First-principles data

Hf4O (Pm-3m), Zr substituting for Hf (14-fold site), 1 in 32
functional: SevenNet-0 (machine-learned potential)
substitution energy: -0.16 eV

orthorhombic IrZr3N (#63), neutral Zr monovacancy (VZr) (14-fold site), 30-atom cell, μi = μi(pure element)
functional: r²SCAN+SOC
formation energy: 4.20 eV